First-principles data

formula, symmetry, system, functional, remark, energy of formation [eV/atom]
Cr-Pt compound Cr3Pt7, C2/m, -, SevenNet-0 (machine-learned potential), -, -0.26
Ta2InSe2S2, Cc, Cc order with 57% unlike pairs, PET-OMat-S (machine-learned potential), -, -0.86
ZrLi2Na2S2O2, C2/m, -, hybrid DFT (HSE06), -, -1.91
LaNiBi, P63/mmc, -, hybrid DFT (HSE06), doubtful: it includes the strain energy of another functional's geometry, -0.81
CGe13Si2, P3m1, -, DFT-PBEsol, -, 0.19
Mg-La-Co-Pd compound Mg3La3CoPd2, P-62m, -, r²SCAN+rVV10, -, -0.38
La2Cu2Cd, Immm, -, PET-OMat-S (machine-learned potential), -, -0.24
Ba-Ga-Al compound Ba5Ga5Al, P-6m2, -, DFT (r2SCAN), -, -0.43
Sn4CdTe5, P-6m2, -, DFT (r2SCAN), -, -0.16
Sc3N, R-3c, -, SevenNet-l3i5 (machine-learned potential), -, -1.02
Al4Ga3N3As4, Imm2, -, DFT-PBEsol, -, -0.35
manganese silicide Mn3Si2, R-3m, -, SevenNet-l3i5 (machine-learned potential), -, -0.34